Simulation summary

formula & symmetry & theory & result \\
\hline
tetragonal Zr2Ru & I4/mmm & r2SCAN & interband ε2 (3 eV) 22; interband ε2 (5 eV) 11 \\
tetragonal Pt7ZnGe2 & I4/mmm & r2SCAN & quadrupole coupling size (Ge) 3.37 MHz; highest NQR line (Ge) 0.562 MHz \\
tetragonal GdNi2As2 & I4/mmm & r2SCAN & unscreened plasma energy of free electrons 4.01 eV; least unscreened plasma energy over polarisations 3.82 eV; lowest plasmon 17.57 eV; plasmonic quality −ε1/ε2 at 633 nm 0.06; sunlight absorbed by an opaque piece 45 %; daylight through a 10 nm film 33 % \\
hexagonal LuIrSn & P-62m & r2SCAN & bulk modulus 136 GPa \\
Zn(VO)2(PO4)2 & Fdd2 & r²SCAN+U shifted to the HSE06 gap & onset of direct absorption at 1 per μm 3.23 eV; computed onset above band gap 0.09 eV; onset of direct absorption at 10 per μm 4.71 eV; direct absorption at 589 nm 0.00 per μm; efficiency of an ideal solar cell 0.5 μm thick by direct absorption 2.5 % \\
triclinic MnPF & P-1 & r2SCAN & gap slope with pressure 5.4 meV/GPa; computed gap slope with log volume -0.31 eV; computed least direct gap slope with log volume -0.51 eV; log moment slope with log volume 0.31; hydrostatic bulk modulus 56.9 GPa \\
triclinic La5NiRe3O16 & P-1 & r²SCAN+U & mean spins with what they induce (Ni) 2 μB \\
CaAu4Ga4 & P42/nmc & r2SCAN & mean Bader charge (Ca) 1.50 e; mean Bader charge (Au) -0.89 e; mean Bader charge (Ga) 0.51 e \\
hexagonal InAl2C & P63/mmc & r2SCAN & formation energy -0.02 eV per atom \\
orthorhombic BaNH & Cmcm & r²SCAN+SOC & valence spin splitting 0.00 meV; valence spin splitting coefficient α 0.00 eV Å; conduction spin splitting 0.00 meV; conduction spin splitting coefficient α 0.00 eV Å \\
orthorhombic ZrAl2Si & Cmcm & r2SCAN & interband ε2 (0.5 eV) 23; interband ε2 (0.75 eV) 24; interband ε2 (1 eV) 29; interband ε2 (1.25 eV) 35; interband ε2 (1.5 eV) 48; interband ε2 (2 eV) 43 \\
tetragonal Hf4CuSi & P4/mcc & r2SCAN & colour CIELAB (L*) 78; colour CIELAB (a*) 0.00; colour CIELAB (b*) 6; colour CIELAB (C*) 6 \\